{"formula": "In2Au2CaBa", "sg": "P-3m1, no. 164", "xc": "r2SCAN", "imaginary part of the interband dielectric function at 3 eV": 6.2, "imaginary part of the interband dielectric function at 5 eV": 5.7}
{"formula": "SrAgAl2Si", "sg": "Imm2", "xc": "r2SCAN", "imaginary part of the interband dielectric function at 0.5 eV": 11, "imaginary part of the interband dielectric function at 0.75 eV": 20, "imaginary part of the interband dielectric function at 1 eV": 13, "imaginary part of the interband dielectric function at 1.25 eV": 16, "imaginary part of the interband dielectric function at 1.5 eV": 14, "imaginary part of the interband dielectric function at 2 eV": 18}
{"formula": "Sc2MgPt", "sg": "P4/mmm", "xc": "r2SCAN", "imaginary part of the interband dielectric function at 3 eV": 6.6, "imaginary part of the interband dielectric function at 5 eV": 11}
{"formula": "AlAuBr5", "sg": "C2/c, no. 15", "xc": "r²SCAN+rVV10", "imaginary part of the interband dielectric function at 0.5 eV": 0.60, "imaginary part of the interband dielectric function at 0.75 eV": 0.14, "imaginary part of the interband dielectric function at 1 eV": 0.23, "imaginary part of the interband dielectric function at 1.25 eV": 0.90, "imaginary part of the interband dielectric function at 1.5 eV": 0.99, "imaginary part of the interband dielectric function at 2 eV": 0.83}
{"formula": "Ir2CaGeSi", "sg": "I4mm, no. 107", "xc": "r2SCAN", "imaginary part of the interband dielectric function at 3 eV": 8.8, "imaginary part of the interband dielectric function at 5 eV": 7.5}
{"formula": "GaPd6Ba2As", "sg": "R-3m, no. 166", "xc": "r2SCAN", "imaginary part of the interband dielectric function at 3 eV": 9.8, "imaginary part of the interband dielectric function at 5 eV": 4.9}
{"formula": "Fe5Ta2SiB2", "sg": "P4/mbm, no. 127", "xc": "r2SCAN", "imaginary part of the interband dielectric function at 3 eV": 23, "imaginary part of the interband dielectric function at 5 eV": 13}
{"formula": "W14TaTi", "sg": "Cmmm, no. 65", "xc": "r2SCAN", "imaginary part of the interband dielectric function at 3 eV": 20, "imaginary part of the interband dielectric function at 5 eV": 21}
{"formula": "CoWP8", "sg": "P-31c, no. 163", "xc": "r2SCAN", "imaginary part of the interband dielectric function at 0.5 eV": 8.2, "imaginary part of the interband dielectric function at 0.75 eV": 13, "imaginary part of the interband dielectric function at 1 eV": 13, "imaginary part of the interband dielectric function at 1.25 eV": 14, "imaginary part of the interband dielectric function at 1.5 eV": 13, "imaginary part of the interband dielectric function at 2 eV": 20}
{"formula": "ZnCo2Zr", "sg": "P4/mmm, no. 123", "xc": "r2SCAN", "imaginary part of the interband dielectric function at 3 eV": 20, "imaginary part of the interband dielectric function at 5 eV": 9.8}
{"formula": "RuLa", "sg": "P63/mmc, no. 194", "xc": "r2SCAN", "imaginary part of the interband dielectric function at 3 eV": 18, "imaginary part of the interband dielectric function at 5 eV": 9.0}
{"formula": "Ba2GeN2", "sg": "Cmce, no. 64", "xc": "r2SCAN", "imaginary part of the interband dielectric function at 3 eV": 4.9, "imaginary part of the interband dielectric function at 5 eV": 4.7}
{"formula": "Sn2Rh7Sr3", "sg": "R-3m, no. 166", "xc": "r2SCAN", "imaginary part of the interband dielectric function at 3 eV": 9.4, "imaginary part of the interband dielectric function at 5 eV": 6.3}
{"formula": "Ag4Ca3Sr3", "sg": "Amm2, no. 38", "xc": "r2SCAN", "imaginary part of the interband dielectric function at 3 eV": 2.9, "imaginary part of the interband dielectric function at 5 eV": 2.2}
{"formula": "Y5CaS6", "sg": "C2/m, no. 12", "xc": "r2SCAN", "imaginary part of the interband dielectric function at 3 eV": 0.95, "imaginary part of the interband dielectric function at 5 eV": 3.2}
{"formula": "alpha-Ta3P", "xc": "r2SCAN", "imaginary part of the interband dielectric function at 0.5 eV": 85, "imaginary part of the interband dielectric function at 0.75 eV": 59, "imaginary part of the interband dielectric function at 1 eV": 45, "imaginary part of the interband dielectric function at 1.25 eV": 35, "imaginary part of the interband dielectric function at 1.5 eV": 30, "imaginary part of the interband dielectric function at 2 eV": 25}